Within DFT-PBEsol, Ti-site co-doped Ruddlesden-Popper Sr5Ti4O13 (1 Al + 1 Nb per 2-formula-unit cell) (lowest-energy config. found, stress σ = 0, s.g. C2) (remark: not checked against measurements) is found to have a lowest zone-center optical phonon (44-atom cell, no LO-TO splitting) of 30 cm-1 and a highest zone-center optical phonon (44-atom cell, no LO-TO splitting) of 829 cm-1.